Computed values

(0001) face of ruthenium with 25% of its hcp hollows filled by oxygen in a 2×2 superstructure, surface Ru atom (bonded to 9 Ru, and to Cl of the adsorbate; 1.2 Å below the adsorbate-free surface's top heavy atom; one of 4 alike) beside reacted BCl3 (split into BCl2 (on O and Ru) and Cl (on Ru)), adsorbate coverage of 0.99 per nm² by r2SCAN+rVV10 (remark: other products may be lower) -> shortest bond length Ru-Ru 2.57 Å, longest bond length Ru-Ru 2.73 Å, bond length Ru-Cl (to the adsorbate) 2.47 Å